First-principles data

## a-La0.64Hf0.16Al0.12Si0.08O0.73N0.6
r2SCAN results
remark: a learned potential made the glass
εs: 21.9

## amorphous Si48N47H5 at 2.860 g/cm³
r2SCAN with HSE06's shift results
remark: a learned potential made the glass; this method failed a lab check: refractive index
index of refraction at 633 nm: 2.472

## a-La2O3–WO3–TeO2 (42.9 mol% La2O3, 47.1 mol% WO3, 10 mol% TeO2)
r2SCAN with HSE06's shift results
remark: a learned potential made the glass
calculated Tauc optical gap: 4.33 eV
index of refraction at 633 nm: 1.985

## amorphous Sb37Se47S16
r2SCAN+rVV10 results
remark: a learned potential made the glass
material density: 4.938 g/cm^3
Young modulus: 20.3 GPa
average bond length: 2.594 Å
formation energy per atom (E_form): -0.167 eV atom⁻¹

## amorphous Ta88Sc12 oxide
r2SCAN+rVV10 results
remark: a learned potential made the glass
material density: 7.289 g/cm^3
Young modulus: 91.8 GPa
average coordination number of the cations: 5.73
average bond length: 1.984 Å
formation energy per atom (E_form): -3.10 eV atom⁻¹

## a-Y2O3–ZrO2–SiO2–HfO2 (49.3 mol% Y2O3, 26.9 mol% ZrO2, 13.4 mol% SiO2, 10.4 mol% HfO2)
r2SCAN with HSE06's shift results
remark: a learned potential made the glass
calculated Tauc optical gap: 5.40 eV
index of refraction at 633 nm: 1.984

## a-ZrO2–La2O3–BaO (66.7 mol% ZrO2, 23.5 mol% La2O3, 9.9 mol% BaO)
r2SCAN results
remark: a learned potential made the glass
εs: 23.1

## a-La2O3–TiO2–Al2O3 (30.4 mol% La2O3, 55.1 mol% TiO2, 14.5 mol% Al2O3)
r2SCAN with HSE06's shift results
remark: a learned potential made the glass
calculated Tauc optical gap: 4.68 eV
index of refraction at 633 nm: 2.071

## a-HfO2-ZrO2 (molar ratio 94:6)
r2SCAN+rVV10 results
remark: a learned potential made the glass
material density: 9.304 g/cm^3
Young modulus: 148 GPa
average coordination number of the cations: 6.53
average bond length: 2.108 Å
formation energy per atom (E_form): -3.72 eV atom⁻¹

## a-Ge31Si38Se31 (at.%)
r2SCAN+rVV10 results
remark: a learned potential made the glass
material density: 3.966 g/cm^3
Young modulus: 59.9 GPa
average coordination number: 3.38
average bond length: 2.396 Å
formation energy per atom (E_form): -0.0375 eV atom⁻¹

## a-SnO2–In2O3–Ga2O3–ZnO (60.4 mol% SnO2, 16.4 mol% In2O3, 9.4 mol% Ga2O3, 13.8 mol% ZnO)
r2SCAN+rVV10 results
remark: a learned potential made the glass
material density: 6.349 g/cm^3
Young modulus: 114 GPa
average coordination number of the cations: 5.45
average bond length: 2.061 Å
formation energy per atom (E_form): -1.78 eV atom⁻¹

## a-B59N41 (at.%, 3.486 g/cm3)
r2SCAN results
remark: a learned potential made the glass
εs: 10.5

## a-Si0.89Y0.11O1.61N0.22
HSE06 results
remark: a learned potential made the glass
calculated gap with tail states: 5.01 eV

## Zr39Ni38P23 metallic glass (at.%)
r2SCAN results
remark: a learned potential made the glass
material density: 6.915 g/cm^3
average coordination number: 11.2
average bond length: 2.768 Å
formation energy per atom (E_form): -0.779 eV atom⁻¹

## a-Ge14Te11Se69S6 (at.%)
r2SCAN with HSE06's shift results
remark: a learned potential made the glass
index of refraction at 1550 nm: 2.669

## a-Ge26Si19Se55 (at.%)
r2SCAN+rVV10 results
remark: a learned potential made the glass
material density: 4.075 g/cm^3
Young modulus: 23.7 GPa
average coordination number: 2.89
average bond length: 2.414 Å
formation energy per atom (E_form): -0.239 eV atom⁻¹

## a-La0.88Si0.12O1.1N0.31
r2SCAN+rVV10 results
remark: a learned potential made the glass
material density: 5.948 g/cm^3
Young modulus: 76.1 GPa
average coordination number of the cations: 5.85
average bond length: 2.409 Å
formation energy per atom (E_form): -3.10 eV atom⁻¹

## a-Si0.58Al0.15B0.14Sr0.13O0.56N0.78
r2SCAN+rVV10 results
remark: a learned potential made the glass
material density: 3.019 g/cm^3
Young modulus: 138 GPa
average coordination number of the cations: 4.30
average bond length: 1.917 Å
formation energy per atom (E_form): -1.89 eV atom⁻¹

## a-SiO2–MgO (65 mol% SiO2, 35 mol% MgO)
r2SCAN results
remark: a learned potential made the glass
calculated gap with tail states: 4.39 eV

## a-Hf0.71Al0.29O1.07N0.53
r2SCAN with HSE06's shift results
remark: a learned potential made the glass
calculated Tauc optical gap: 3.79 eV
index of refraction at 633 nm: 2.238

## a-Ge11.5As24Sb23S41.5 (at.%)
r2SCAN+D3 results
remark: a learned potential made the glass
formation energy per atom (ΔEf): -0.100 eV atom⁻¹

## amorphous Zr37Hf27Ti19La17 oxide
r2SCAN with HSE06's shift results
remark: a learned potential made the glass
calculated Tauc optical gap: 4.42 eV
index of refraction at 633 nm: 2.179

## a-ZrO2–BaO (52 mol% ZrO2, 48 mol% BaO)
r2SCAN with HSE06's shift results
remark: a learned potential made the glass
calculated Tauc optical gap: 5.20 eV
index of refraction at 633 nm: 1.967

## amorphous In37Si26Sn20Zn17 oxide
r2SCAN+rVV10 results
remark: a learned potential made the glass
material density: 5.483 g/cm^3
Young modulus: 98.4 GPa
average coordination number of the cations: 5.11
average bond length: 2.006 Å
formation energy per atom (E_form): -2.09 eV atom⁻¹

## a-Si38C36O6H20 (at.%, 2.075 g/cm3)
r2SCAN+rVV10 results
remark: a learned potential made the glass
Young modulus: 126 GPa
average bond length: 1.893 Å
formation energy per atom (E_form): -0.155 eV atom⁻¹
p: -6.2 GPa

## Fe49Co36B15 metallic glass (at.%)
r2SCAN results
remark: a learned potential made the glass
material density: 7.862 g/cm^3
average coordination number: 12.4
average bond length: 2.477 Å
formation energy per atom (E_form): 0.0204 eV atom⁻¹

## a-Si0.58Y0.28B0.14O0.75N0.69
r2SCAN+rVV10 results
remark: a learned potential made the glass
material density: 3.511 g/cm^3
Young modulus: 128 GPa
average coordination number of the cations: 4.48
average bond length: 1.938 Å
formation energy per atom (E_form): -2.23 eV atom⁻¹

## a-Ge36Si29Se28S7 (at.%)
r2SCAN with HSE06's shift results
remark: a learned potential made the glass
index of refraction at 1550 nm: 3.340

## amorphous As40Te60
r2SCAN with HSE06's shift results
remark: a learned potential made the glass; this method failed a lab check: Tauc gap, between like materials
calculated Tauc optical gap: 0.762 eV

## amorphous Hf48Al29Zr23 oxide
r2SCAN+rVV10 results
remark: a learned potential made the glass
material density: 7.134 g/cm^3
Young modulus: 145 GPa
average coordination number of the cations: 5.99
average bond length: 2.050 Å
formation energy per atom (E_form): -3.57 eV atom⁻¹

## a-HfO2–MgO–ZrO2 (46 mol% HfO2, 36 mol% MgO, 18 mol% ZrO2)
r2SCAN with HSE06's shift results
remark: a learned potential made the glass
calculated Tauc optical gap: 5.45 eV
index of refraction at 633 nm: 1.997

## a-Ge10Sb43Te47 (at.%)
r2SCAN with HSE06's shift results
remark: a learned potential made the glass
index of refraction at 1550 nm: 5.214